- Ca2Zn3Ga4Sn (space group P-4m2): MVS density of states within about 0.4 eV of the Fermi level 0.199 states/eV per atom
- BaCu4P2(110) (space group C2/m), thickness t = 11.4 Å: PBEsol density of states within about 0.2 eV of the Fermi level 0.338 states/eV per atom